compound, case, functional, remark, Zr 3d XPS binding energy difference (solid vs. Fermi level minus gas-phase ZrF₄ vs. vacuum level) [eV]
orthorhombic Hf0.5Zr0.5O2 between TiN(111) electrodes, Zr atom (bonded to 6 O at 2.07 to 2.31 Å and 1 F at 2.16 Å; bonded to the added F; 2.8 Å into the orthorhombic Hf0.5Zr0.5O2 from the electrode's outer plane that the polarization points towards) at interstitial F (1.1 Å outside the electrode's outer plane that the polarization points towards) in a stack, r²SCAN ΔSCF, "atoms' shifts narrowly missed their lab check; one small model of the interface; the stack's own moments are left out; a final state screened by an electron from the metal, up to 1 eV under the poorly screened one; the oxide's binding energies are probably too high", -9.20